Calculated properties

Sr4Cl3FAt4 (space group I-42m); HSE06+D3 (remark: without LO-TO splitting); highest zone-center phonon frequency: 229 cm-1
Ag2ZnSnS4 (space group Pc); DFT-PBEsol; transverse speed of sound in a polycrystal: 1.957 km/s; elastic Debye temperature: 233.4 K
cubic Pt<sub>3</sub>Ta (space group Pm-3m); PET-OMat-S (machine-learned potential); longitudinal speed of sound in a polycrystal: 4.260 km/s; transverse speed of sound in a polycrystal: 1.740 km/s; elastic Debye temperature: 233.1 K
ZrNi2P2 (space group I4/mmm), +1% biaxial strain in the (100) plane; DFT-r2SCAN; lowest optical phonon at the zone centre (negative if imaginary): 143.2 cm⁻¹
monoclinic cesium nitrite (space group Cm); DFT-PBEsol (remark: without LO-TO splitting); highest zone-center phonon frequency: 1316 cm-1
LaIr3Pt2 (space group P6/mmm); MACE-MPA-0 (machine-learned potential); elastic constant C44: 91.75 GPa; Poisson's ratio (Hill average): 0.315; longitudinal speed of sound in a polycrystal: 4.447 km/s; transverse speed of sound in a polycrystal: 2.313 km/s; elastic Debye temperature: 291.0 K
orthorhombic CsH<sub>2</sub>SI (space group Pmma), cell parameters taken from RbH<sub>2</sub>SI; DFT-HSE06; calculated band gap: 5.01 eV
Rb₂NaCaF₆ (space group Fm-3m); DFT-HSE06 (remark: without LO-TO splitting); highest zone-center phonon frequency: 393 cm-1
CdHg3SSeTe2 (space group Cm); Stillinger-Weber (force field); lowest optical phonon at the zone centre (negative if imaginary): 61.31 cm⁻¹
cubic ZnIrBa<sub>2</sub>O<sub>6</sub> (space group Fm-3m); DFT-PBEsol (remark: not the ground state; without LO-TO splitting); highest zone-center phonon frequency: 729 cm-1
tetragonal Zn<sub>2</sub>CaSiAs (space group I4mm); PET-OMat-S (machine-learned potential); lowest optical phonon at the zone centre (negative if imaginary): 58.18 cm⁻¹
trigonal Ga<sub>5</sub>InN<sub>3</sub>As<sub>3</sub> (space group P3m1); DFT-PBEsol; formation energy: -0.01 eV/atom
tetragonal NiAgFe (space group I4mm), cell parameters taken from FeRhNi; BLYP; density of states within about 0.2 eV of the Fermi level: 0.866 states/eV per atom; mean Fermi velocity: 3.270 10⁵ m/s; spin polarisation near the Fermi level: -66.63 %; largest spin moment on one atom: 2.539 μB
tetragonal Na<sub>2</sub>SbO<sub>3</sub>F (space group I4mm); SevenNet-0 (machine-learned potential); lowest optical phonon at the zone centre (negative if imaginary): 63.12 cm⁻¹
cubic NbSb (space group P2<sub>1</sub>3); SevenNet-l3i5 (machine-learned potential); volume: 20.5 Å³/atom
Pd2PtSn (space group P4/mmm); DFT-HSE06; density of states within about 0.4 eV of the Fermi level: 0.248 states/eV per atom; highest zone-centre vibration of the computed cell: 207.7 cm⁻¹; energy of mixing from Pt3Sn and Pd3Sn in the Pm-3m structure: -7.415 meV/atom
tetragonal GaIn<sub>2</sub>P<sub>3</sub> (space group I-4m2), (001) biaxial strain, ε = -0.75%; DFT-PBEsol (remark: without LO-TO splitting); highest zone-center phonon frequency: 346 cm-1
tetragonal SnPdLa<sub>2</sub> (space group P4/mmm); DFT-PBEsol; density: 8.050 g/cm³; mean distance to the nearest neighbour: 3.265 Å; mean distance from Pd to its 12 nearest neighbours: 3.333 Å; mean distance from La to its 12 nearest neighbours: 3.333 Å
tetragonal PtCo<sub>2</sub>Ti (space group P4/mmm), (001) biaxial strain, ε = -0.75%; mBEEF (remark: doubtful); density of states within about 0.2 eV of the Fermi level: 0.369 states/eV per atom; mean Fermi velocity: 3.899 10⁵ m/s; spin polarisation near the Fermi level: -85.14 %; largest spin moment on one atom: 1.431 μB; energy relative to the unstrained cell: 1.810 meV/atom; mean in-plane stress, positive in tension: -2.839 GPa
orthorhombic In<sub>5</sub>GaP<sub>5</sub>Bi (space group Pmm2); PET-MAD-S 1.6 (machine-learned potential); formation energy: -0.30 eV/atom
trigonal Cd<sub>2</sub>Ag<sub>2</sub>Sr<sub>3</sub>P<sub>4</sub> (space group P-3m1); AM05; volume: 22.9 Å³/atom
hexagonal SnInAu (space group P6<sub>3</sub>mc); PET-OMAD-S (machine-learned potential); volume: 23.7 Å³/atom
orthorhombic Au<sub>5</sub>Cr (space group Cmmm); r²SCAN-L; density of states within about 0.4 eV of the Fermi level: 0.349 states/eV per atom; largest spin moment on one atom: 3.807 μB
tetragonal Ta<sub>2</sub>BaK<sub>2</sub>O<sub>7</sub> (space group I4/mmm), P = 8 GPa; MACE-MPA-0 (machine-learned potential) (remark: without LO-TO splitting); highest zone-center phonon frequency: 837 cm-1